Calculated properties

cuprite (cuprous oxide), pair made of H in an interstitial position and Cu-site Zn, energetically preferred configuration in each charge state
functional: DD-r2SCAN
remark: not checked against measurements
transition level above valence band (0/-1): 1.70 eV
pressure coefficient of the transition level's height above the valence band (0/-1): -59 meV/GPa
pressure coefficient of the transition level's depth below the conduction band (0/-1): 79 meV/GPa

diamond (carbon), substitutional Rh dopant, M_tot = 0 μ_B at q = +1, M_tot = 1 μ_B at q = 0
functional: DFT-HSE06
remark: such values missed their lab check
relaxation energy (charge +1, from the geometry of charge 0): 0.32 eV
Huang Rhys factor (charge +1, from the geometry of charge 0): 8.7
effective phonon energy (charge +1, along the +1/0 configuration coordinate): 37 meV
relaxation energy (charge 0, from the geometry of charge +1): 0.30 eV
Huang Rhys factor (charge 0, from the geometry of charge +1): 8.6
effective phonon energy (charge 0, along the +1/0 configuration coordinate): 35 meV

cubic Sc2O3 (Ia-3), Ca on Sc's site, on the 8a site with 6 O neighbours at a mean 2.12 Å
functional: r2SCAN with HSE06 band edges
remark: this method missed its lab check
highest stable charge: 1 e
lowest stable charge: -1 e

trigonal ditungsten carbide (No. 162), N in an interstitial position, a further low-energy defect structure, host C dislodged to an off-lattice position by N taking its site, 6 W and 1 C around the N atom, which lies 0.23 Å from the closest ideal C site
functional: DFT-r2SCAN
remark: not checked against measurements; the lowest interstitial has a host atom off its site, which may take a high barrier to reach
relative energy (above r2SCAN's most stable site, which has N next to 6 W, host C displaced off the lattice sites; without zero-point energy): 0.09 eV

Ge(110):H with one H on every top-layer Ge atom, after uptake of 0.7 HCl per nm², 1.36 nm² supercell
functional: r2SCAN+rVV10
remark: a rebuilt layer, which a real surface needn't reach
mean Bader charge (added Cl bonded to 1 Ge): -0.58 e
mean Cl-Ge bond length (added Cl bonded to 1 Ge): 2.208 Å

w-aluminum nitride, pair made of H in an interstitial position and Al-site Ti, M_tot = 0 μ_B at q = 0, M_tot = 1 μ_B at q = -1
functional: DFT-HSE06
remark: such energies were too low in their lab check
vertical emission energy if radiative (electron capture at charge 0): 0.68 eV
vertical photoionization energy (electron release from charge -1): 2.21 eV
vertical emission energy if radiative (hole capture at charge -1): 3.38 eV
vertical photoionization energy (hole release from charge 0): 4.91 eV

pristine molybdenum (110) substrate, N atom (bonded to 2 C and Mo) of intact adsorbed Mo(NMe2)4, areal coverage of 0.89 per square nanometer
functional: RPBE ΔSCF on r2SCAN+rVV10 geometries
remark: not checked against measurements; partly dissociated, with a bond stretched by over 18%
core-level N 1s binding-energy shift (relative to N bonded to 2 C and Mo in gaseous Mo(NMe2)4, after adding the adsorbate-free surface's work function): -0.64 eV

bixbyite indium oxide, pair made of In-site Si and In-site Si, charge +2, C1 symmetry, local vibrational mode: the highest of 8 found about its light atoms, mainly a stretch of O-Si
functional: DFT-r2SCAN
remark: its lab check passed, but had no case like this; further local modes may be missing
harmonic wavenumber: 857 cm-1
harmonic wavenumber (³⁰Si in place of ²⁸Si at both of the defect's Si): 850 cm-1
harmonic wavenumber (¹⁸O in place of ¹⁶O at an O 1.66 Å from the defect's Si): 832 cm-1

amorphous mixed oxide of indium, gallium and zinc in the atomic proportions 1:4:1, Ga atom (bonded to 6 O; 3.65 Å from the defect) at interstitial H (charge +1; as a hydroxyl; nearest metals Ga at 2.5 Å, Ga at 2.6 Å, Ga at 2.6 Å, Ga at 3.1 Å and Ga at 3.2 Å)
functional: DFT-r2SCAN
remark: such values missed their lab check; a learned potential made the glass
quadrupole coupling C_Q of ⁷¹Ga: 13.3 MHz
field-gradient asymmetry η: 0.72

zinc-blende gallium arsenide, pair made of an As vacancy and Ga-site Sn, defect charge of 0
functional: DFT-r2SCAN
remark: such values missed their lab check; one k-point can split like atoms by about 0.3 eV
initial-state As 3d binding-energy shift from the perfect crystal (mean over 2 atoms 3.3 Å from the defect's centre, the lower in value of 2 sorts there): -0.10 eV
initial-state As 3d binding-energy shift from the perfect crystal (one atom 3.3 Å from the defect's centre, the higher in value of 2 sorts there): -0.04 eV
initial-state As 3d binding-energy shift from the perfect crystal (mean over 2 atoms 3.8 Å from the defect's centre): 0.04 eV
initial-state As 3d binding-energy shift from the perfect crystal (mean over 2 atoms 4.1 Å from the defect's centre, the lower in value of 2 sorts there): -0.09 eV
initial-state As 3d binding-energy shift from the perfect crystal (mean over 2 atoms 4.1 Å from the defect's centre, the higher in value of 2 sorts there): 0.21 eV
initial-state As 3d binding-energy shift from the perfect crystal (one atom 4.8 Å from the defect's centre): 0.22 eV

TaB2 (P6/mmm), K migration by the vacancy mechanism, on Ta's site, paired with a vacancy of Ta
functional: DFT-r2SCAN
Bader charge of K (in the lowest state): 0.46 e
magnetic moment of K (in the lowest state): 0 μB
relaxation volume (in the lowest state): 2.2 Å³
shortest K-B distance (in the lowest state): 2.48 Å
shortest K-Ta distance (in the lowest state): 3.11 Å

gaseous CoCp(CO)(py), name: carbonyl(cyclopentadienyl)(pyridine)cobalt
functional: binary-encounter-Bethe (BEB) theory on Hartree-Fock orbitals with an ωB97M-V threshold
remark: not checked against measurements; a ground state's spin is unsure
total electron-impact ionization cross section at 8 eV: 0.587 Å²
total electron-impact ionization cross section at 10 eV: 1.59 Å²
total electron-impact ionization cross section at 12 eV: 2.79 Å²
total electron-impact ionization cross section at 15 eV: 4.99 Å²
total electron-impact ionization cross section at 20 eV: 9.90 Å²
total electron-impact ionization cross section at 30 eV: 18.1 Å²

substitutionally In-doped w-CdS (P6₃mc), In_Cd at 2.78% site fraction of the Cd sublattice, 5.5×10²⁰ cm⁻³, neutral dopants periodically arranged on sites of 3m symmetry, undoped lattice constants from r2SCAN+rVV10
functional: DFT-r2SCAN
remark: not checked against measurements
mean nearest-neighbor distance of In: 2.505 Å
shortest nearest-neighbor distance of In: 2.504 Å
longest nearest-neighbor distance of In: 2.509 Å
displacement of In from the lattice site: 0.00 Å
mean nearest-neighbor distance of the replaced atom in the undoped host: 2.534 Å

isolated Sb atom adsorbed on the basal plane of single-layer 1T-PtS2
functional: transition-state theory on r2SCAN+rVV10
remark: this method missed its lab check on barriers; a lower route may have been missed; assumes that the spin changes freely along the path; functionals disagree on its spin; the prefactor is assumed, and may be tenfold off
rate per path of hopping in the easiest direction (25 °C): 3.8e+10 s⁻¹
rate per path of hopping in the easiest direction (100 °C): 1.3e+11 s⁻¹

a-InGaO (In:Ga = 1:5), O atom (bonded to 2 Ga at 1.78 to 1.79 Å), defect-free, melt-quenched sample 6
functional: LAK on r2SCAN geometries
remark: such values missed their lab check; a learned potential made the glass
quadrupole coupling C_Q of ¹⁷O: -4.53 MHz

hexagonal titanium silicon carbide (No. 194), Sb diffusing by the vacancy mechanism, substitutional on the Si site, paired with V_Si
functional: DFT-r2SCAN
Bader charge of Sb (at the transition state): -1.12 e
magnetic moment of Sb (at the transition state): 0.03 μB
relaxation volume (at the transition state): 9.6 Å³
shortest Sb-Ti distance (at the transition state): 2.57 Å
shortest Sb-Si distance (at the transition state): 2.62 Å
shortest Sb-C distance (at the transition state): 3.24 Å

4H-silicon carbide (No. 186), Pt in an interstitial position, 4H stacking, 1 × 10²⁰ uncharged defects per cubic centimetre
functional: PBEsol (partly with r2SCAN force constants) + T-matrix and Boltzmann transport
remark: the same calculation in r2SCAN missed its lab check; from a small supercell, whose images affect the defect strongly
mean phonon-defect scattering rate (2 THz): 16 ns⁻¹
mean phonon-defect scattering rate (3 THz): 750 ns⁻¹
mean phonon-defect scattering rate (4 THz): 160 ns⁻¹
mean phonon-defect scattering rate (6 THz): 160 ns⁻¹
mean phonon-defect scattering rate (8 THz): 160 ns⁻¹
mean phonon-defect scattering rate (12 THz): 150 ns⁻¹

single H substituting for one O in amorphous Sn–Zn oxide of composition Sn:Zn = 1:1
functional: DFT-HSE06
remark: a learned potential made the glass; not checked against measurements; leaves out levels buried in the valence band; some of its traps are shallow in r2SCAN, and may ionise in a larger cell
standard deviation over sites of the filled Kohn-Sham defect level (charge -1): 0.46 eV

a single Zr adatom on Pt(100)
functional: transition-state theory on PBEsol with r2SCAN+rVV10's prefactor
remark: the same calculation in r2SCAN+rVV10 missed its lab check on barriers; the prefactor is assumed, and may be tenfold off
rate per path of exchange with a surface atom (25 °C): 5.0 s⁻¹
rate per path of exchange with a surface atom (100 °C): 1200 s⁻¹
rate per path of exchange with a surface atom (250 °C): 580000 s⁻¹
rate per path of exchange with a surface atom (400 °C): 1.8e+07 s⁻¹

a-GaZnO (Ga:Zn = 1:1), Zn atom (bonded to 3 O; to 4 O without the defect; 1.62 Å from the defect) at an O vacancy (charge 0; the missing O was bonded to 1 Ga and 2 Zn; nearest metals Ga at 1.5 Å, Zn at 1.6 Å, Zn at 1.8 Å, Zn at 2.9 Å and Zn at 3.8 Å)
functional: DFT-r2SCAN
remark: such values missed their lab check; a learned potential made the glass
quadrupole coupling C_Q of ⁶⁷Zn: 16.5 MHz
field-gradient asymmetry η: 0.69

cubic indium phosphide (No. 216), Ge on P's site at the In core of the 90° Shockley partial, Burgers vector 1/6⟨112⟩, line along ⟨110⟩, glide plane (111), core structure: glide set, with the double-period reconstruction, one defect per 16.7 Å of line
functional: HSE06 on r2SCAN geometries
remark: the same calculation in r2SCAN missed its lab check in Si; includes the potential of a charged line, which depends on the cell
binding energy to the dislocation (positive if they attract, Fermi level 0.82 eV above the valence band): 0.95 eV
binding energy to the dislocation (positive if they attract, Fermi level 1.35 eV above the valence band): 0.33 eV

cubic ruthenium aluminide (No. 221), Re diffusing by the vacancy mechanism, from substitutional Re on the Ru sublattice plus an Ru vacancy, the most stable pair having Re on an Al site
functional: PBEsol on r2SCAN geometries
remark: not checked against measurements; an upper bound; activation energies built on it missed their lab check
migration barrier (in all three dimensions): 2.38 eV
top of the highest hop in which the guest moves (above the lowest guest-vacancy pair): 2.18 eV

bare Ru(0001), band of the symmetric Ru-O stretch of O bonded to three Ru (the higher in wavenumber of 2 such; one mode per cell) at the reacting site after the step RuO4 → RuO3* + O*, 1.0 nm² cell
functional: DFT-PBEsol
remark: such values missed their lab check in r2SCAN+rVV10; the product may have lower forms
harmonic wavenumber: 569 cm-1

an extra Rh atom in amorphous ZrSiO4, charge +2, mean over cells' lowest sites
functional: DFT-r2SCAN
remark: a learned potential made the glass
Bader charge of Rh: 1.08 e
net spin moment: 1 μB